Task: estimate the r2SCAN result for orthorhombic Zr-Rh-Pt compound Zr₂RhPt₅ (No. 55).
Answer: mean Bader basin volume V_Bader of Zr 11.5 Å³, mean Bader basin volume V_Bader of Rh 15.8 Å³ and mean Bader basin volume V_Bader of Pt 17.9 Å³

Task: estimate the r2SCAN result for orthorhombic Dy-Zn compound DyZn₂ (No. 74).
Answer: mean Bader basin volume V_Bader of Dy 17.9 Å³ and mean Bader basin volume V_Bader of Zn 20.3 Å³

Q: What does r2SCAN+U give for triclinic MgCrP₂O₇ (No. 2)?
A: The mean Bader basin volume V_Bader of Mg is 4.8 Å³, the mean Bader basin volume V_Bader of Cr is 11.5 Å³, the mean Bader basin volume V_Bader of P is 2.7 Å³ and the mean Bader basin volume V_Bader of O is 14.2 Å³.

Task: estimate the r2SCAN result for orthorhombic Sc-Mg-Ag compound ScMg₂Ag (No. 63).
Answer: mean Bader basin volume V_Bader of Sc 15.6 Å³, mean Bader basin volume V_Bader of Mg 11.1 Å³ and mean Bader basin volume V_Bader of Ag 43.3 Å³

Q: What does r2SCAN give for orthorhombic Y-Mn-Ga compound YMnGa (No. 62)?
A: The mean Bader basin volume V_Bader of Y is 16.8 Å³, the mean Bader basin volume V_Bader of Mn is 18.6 Å³ and the mean Bader basin volume V_Bader of Ga is 26.2 Å³.

Task: estimate the r2SCAN result for tetragonal iridium germanide (Ir₄Ge₅) (No. 116).
Answer: mean Bader basin volume V_Bader of Ir 19.1 Å³ and mean Bader basin volume V_Bader of Ge 13.9 Å³

Q: What does r2SCAN give for hexagonal titanium niobium gallium nitride (TiNbGaN) (No. 187)?
A: The mean Bader basin volume V_Bader of Ti is 9.6 Å³, the mean Bader basin volume V_Bader of Nb is 14.1 Å³, the mean Bader basin volume V_Bader of Ga is 19.5 Å³ and the mean Bader basin volume V_Bader of N is 10.6 Å³.

Q: What does r2SCAN+U give for monoclinic silver cobalt fluoride (Ag₂CoF₆) (No. 14)?
A: The mean Bader basin volume V_Bader of Ag is 17.7 Å³, the mean Bader basin volume V_Bader of Co is 7.3 Å³ and the mean Bader basin volume V_Bader of F is 14.1 Å³.